Simulation summary

crystal & system & functional & remark & defect transition level (+2/+1) above E$_V$ of ZnO [eV] & defect transition level (+1/0) above E$_V$ of ZnO [eV] \\
\hline
O monovacancy near the interface of ZnO(11-20) capped with amorphous Al$_2$O$_3$ & 3.9 Å deep in ZnO, measured from interface 2, 4-fold coordinated by Zn & TASK & one site in one model; a metastable level in HSE06; the same calculation in HSE06 missed its lab check & 0.87 & 0.22 \\